the study of a defect (r2SCAN, against HSE06's band edges) gives sodium in an interstitial position in monoclinic bismuth scandate a defect formation energy for a midgap Fermi level, minimized over the allowed atomic chemical potentials of 1.43 eV and a formation energy of the interstitial with the Fermi level at midgap, referenced to the pure element of -0.31 eV.
the study of a defect (r2SCAN+rVV10, against HSE06's band edges) gives hafnium on the arsenic site in As16S17 (space group P1) a defect formation energy for a midgap Fermi level, minimized over the allowed atomic chemical potentials of 2.12 eV.
the study of a defect (r2SCAN, against HSE06's band edges) predicts that sodium on the lutetium site in M'-lutetium tantalate (space group P2/c) has a defect formation energy for a midgap Fermi level, minimized over the allowed atomic chemical potentials of 0.64 eV.
the study of a defect (r2SCAN, against HSE06's band edges) gives nitrogen in an interstitial position in silver metagermanate (space group P212121) a defect formation energy for a midgap Fermi level, minimized over the allowed atomic chemical potentials of 4.09 eV and a formation energy of the interstitial with the Fermi level at midgap, referenced to the pure element of 3.06 eV.
the study of a defect (r2SCAN+rVV10, against HSE06's band edges) gives hydrogen in an interstitial position in Na2KSb (space group Fm-3m) a defect formation energy for a midgap Fermi level, minimized over the allowed atomic chemical potentials of 1.59 eV.
the study of a defect (r2SCAN+rVV10, against HSE06's band edges) gives hydrogen in an interstitial position in GaIn7P8 (space group F-43m) a defect formation energy for a midgap Fermi level, minimized over the allowed atomic chemical potentials of 1.53 eV.
the study of a defect (r2SCAN, against HSE06's band edges) gives chlorine in an interstitial position in Ca2SrO3 (space group P-3m1) a defect formation energy for a midgap Fermi level, minimized over the allowed atomic chemical potentials of 5.20 eV and a formation energy of the interstitial with the Fermi level at midgap, referenced to the pure element of 3.25 eV.
the study of a defect (r2SCAN, against HSE06's band edges) gives sulfur in an interstitial position in TaSnO3 (space group C2) a defect formation energy for a midgap Fermi level, minimized over the allowed atomic chemical potentials of 0.07 eV and a formation energy of the interstitial with the Fermi level at midgap, referenced to the pure element of -0.91 eV.